Computed values

Calculations on Cl4 Li1 Tl1 (C2/m) with r2SCAN+D3(BJ) yield a conduction-band effective mass of 0.53 m_0.
With DFT (PBEsol), we obtain for Br3 Cs2 Cu1 Fr2 (Cmmm) a conduction-band effective mass of 0.52 m_0.
With HSE12, we obtain for Cl1 Hf1 Se2 Tl1 (P21/m) a conduction-band effective mass of 0.75 m_0.
With mBEEF, we obtain for Ba4SbBr5 (C2/m) a conduction-band effective mass of 0.83 m_0.